DFT results

the monoclinic La3 Ru1 Te1(010) surface [C2/m] (6.5 Å thin film) was studied in HSE06, where its calculated band-gap energy equals 0.00 eV.

A freestanding sheet of monoclinic ordered As₂S₁.₅Te₁.₅ [Cm] (number of layers: 1) was studied in HSE06@PBE, where its calculated band-gap energy equals 1.34 eV.

the triclinic B1 Cd1 Li1 O3(001) surface [P1̄] (5.5 Å thin film) was studied in rVV10, where its calculated band-gap energy equals 2.75 eV.

The (110) surface of MgZrRuRh [F-43m] (8.9 Å film) was studied in HSE03, where its calculated band-gap energy equals 0.00 eV.